DFT results

1. gaseous tricarbonyl(methylcyclopentadienyl)manganese (Mn(MeCp)(CO)3), C atom (bonded to O and Mn; one of 3 alike), free molecule: RPBE ΔSCF on r²SCAN+rVV10 geometries (remark: its lab check passed, but lacked some of these elements) C 1s XPS binding energy on the vacuum scale with single-line experimental calibration 292.24 eV, C 1s XPS peak shift in binding energy, referenced to C with 4 bonded H neighbours in CH₄ vapour 1.40 eV
2. amorphous In2O3, O atom (bonded to 3 In; 2.57 Å from the defect) at an O vacancy holding two H (charge 0; as two H on metals; the missing O was bonded to 4 In; nearest metals In at 2.0 Å, In at 2.2 Å, In at 2.3 Å, In at 2.6 Å and In at 3.7 Å): DFT-r2SCAN (remark: such values missed their lab check; a learned potential made the glass) ¹⁷O NMR quadrupolar coupling parameter C_Q 4.43 MHz, quadrupolar asymmetry parameter η_Q 0.61
3. cyclo[C(CH₂CH₃)CH₂CH₂CH₂CH₂CH]* → cyclo[C(CH₂CH₃)CH₂CH₂CH₂CHCH]* + H* on Mo(321): harmonic transition-state theory on r²SCAN+rVV10//rev-vdW-DF2 (remark: the same calculation in rev-vdW-DF2 missed its lab check on barriers) log10 of the forward rate constant in s⁻¹ at 200 °C 11.8, log10 of the forward rate constant in s⁻¹ at 300 °C 12.0, log10 of the forward rate constant in s⁻¹ at 400 °C 12.2, base-10 logarithm of the per-site reverse rate constant in s⁻¹ at 300 °C and unit coverages 2.7, log10 of the reaction probability per incident gas molecule at 300 °C 0.0
4. CoAl [Pm-3m], C trapped at a vacancy of Al, C next to 4 Co and 1 Al: DFT-r2SCAN (remark: run without spin, though r2SCAN would give the crystal moments) d_min(C-Co) 1.89 Å, d_min(C-Al) 2.06 Å, C offset from the closest perfect-lattice Al position (a vacancy) 0.97 Å
5. pristine Cu(111), F atom (bonded to 3 Cu of the surface) of reacted ClF (split into F (on Cu) and Cl (on Cu)), surface coverage 1.14 nm⁻²: PBEsol ΔSCF on r²SCAN+rVV10 geometries (remark: its lab check passed, but had no case like this; other products may be lower) F 1s binding energy (referenced to the Fermi level, calibrated to one measured line) 683.19 eV
6. polar orthorhombic HfO₂ (space group 29) with a cation-site Ti fraction of 6.25%, cell and ions relaxed to zero stress, single Hf₃₀Ti₂O₆₄ SQS cell: DFT-HSE06 mean static dielectric constant at fixed strain 23.2, static dielectric constant along the long a axis at fixed strain 20.1, ε_22^S (static) 25.0, ε_c at fixed strain (static, polar axis) 24.6
7. Y on Ti's site in amorphous Ti42C17N41, mean over sites: RPBE on r²SCAN geometries (remark: not checked against measurements; a learned potential made the glass) substitutional formation energy referenced to bulk Y and bulk Ti 1.18 eV
8. protolytic elimination of HF from MoO₂F₂ + HCOOH to form MoO₂(HCOO)F in the gas phase: collision-limit rate theory on ωB97M-V//ωB97X-D3(BJ) (remark: this method missed its lab check on rates; no saddle was found, and the real rate may be far lower; a second search found a slower path, over a saddle) base-10 logarithm of an upper limit to the limiting high-pressure rate constant k_∞ in cm³ molecule⁻¹ s⁻¹ at 100 °C -13.0, base-10 logarithm of an upper limit to the limiting high-pressure rate constant k_∞ in cm³ molecule⁻¹ s⁻¹ at 200 °C -12.5, base-10 logarithm of an upper limit to the limiting high-pressure rate constant k_∞ in cm³ molecule⁻¹ s⁻¹ at 300 °C -12.1, base-10 logarithm of an upper limit to the limiting high-pressure rate constant k_∞ in cm³ molecule⁻¹ s⁻¹ at 400 °C -11.8
9. reaction PtCl2(CO)2(g) + 2/3 Si3H8(g) → PtSi(s) + SiCl2(g) + 2 CO(g) + 8/3 H2(g): r²SCAN+rVV10//rev-vdW-DF2 (remark: this method missed its lab check, putting depositions too far uphill) ΔE_rxn (electronic) -0.41 eV, reaction free energy at 200 °C with each gas at 1 bar -2.99 eV, reaction free energy at 300 °C with each gas at 1 bar -3.47 eV, reaction free energy at 400 °C with each gas at 1 bar -3.95 eV
10. F-terminated amorphous SiO₂ (4.1 F nm⁻²), full inhibitor layer of aniline (bound by aniline + F* → C6H6N* + HF), 3.4 molecules per nm² in a 1.45 nm² surface cell: rev-vdW-DF2//r²SCAN+rVV10 (remark: r2SCAN+rVV10 missed its lab check on layers' densities and losses; one patch of a glass that a learned potential made; the full layer is unfavourable at 200 °C and 100 Pa; the slab has a lower form; this layer may not form) mean ΔE_rxn per molecule 0.47 eV, adsorption reaction energy of the weakest-bound molecule in the layer (negative = exothermic) 0.46 eV
11. In:AlN (layered hexagonal, held planar, 25 cat.% In, full dopant columns along [0001]), variable-cell relaxation to zero stress, Al₃₆In₁₂N₄₈ supercell: r²SCAN+rVV10 average AIM (Bader) charge of Al 2.51 e, average AIM (Bader) charge of In 1.66 e, average AIM (Bader) charge of N -2.30 e
12. intermediate of the gas-phase ligand exchange Ni(tmeda)Cl2 + BH3 → NiH(tmeda)Cl + BH2Cl, triplet, with both the old and the new bonds; tmeda: tetramethylethylenediamine: ωB97X-V interatomic distance R(Ni-Cl) for the bond cleaved during the reaction 2.35 Å, MBO(Ni–Cl) for the bond broken during the reaction 0.50, interatomic distance R(B-H) for the bond cleaved during the reaction 1.26 Å, MBO(B–H) for the bond broken during the reaction 0.68, Ni-H internuclear distance for the bond formed in going from reactants to products 1.79 Å, MBO of the Ni–H bond that forms in the reaction 0.28
13. Ti(N(CH3)2)3Cp adsorbed on N/Ti-terminated TiN(100): detailed balance with unit sticking on optB88-vdW//rev-vdW-DF2 (remark: the same calculation in rev-vdW-DF2 missed its lab check on binding energies) log10(k_des/s⁻¹) at 200 °C 7.8, log10(k_des/s⁻¹) at 300 °C 9.8, log10(k_des/s⁻¹) at 400 °C 11.1
14. monoclinic (P21/c) ZrO2 with Ge on 6.25% of the cation sites, clamped to the polar phase's (111) plane at -1% biaxial strain, in its own lowest orientation, one quasi-random Zr30Ge2O64 cell: HSE06 on r²SCAN+rVV10 geometries (remark: not checked against measurements; the monoclinic phase is strongly distorted) energy relative to the polar o-phase (Pca2_1) film -22.7 meV per formula unit
15. single N-for-O substitution in an amorphous oxide with cation composition In:Ga:Zn = 4:2:3, where the host O had bonds of 1.83 Å to Ga, 2.03 Å to Zn and 2.18 Å to In: HSE06 (relaxed in HSE06) (remark: a learned potential made the glass; not checked against measurements, and a related check on crystals missed; one site in one model) reaction energy for filling the oxygen vacancy with ½N₂ (charge state 0 → -1, Fermi level at the CBM, negative if favorable) 0.13 eV
16. 4H-SiC [P63mc], N on C's site next to a vacancy of Si, in its lowest form at each charge: DFT-HSE06 (remark: its two charges lie on unlike sites or axes; not checked against measurements) (-1/0) acceptor level above the valence band 1.49 eV, pressure dependence of the (0/-1) level above E_V, d(E_T − E_V)/dP -3 meV/GPa, ∂(E_CBM − ε(0/-1))/∂P 6 meV/GPa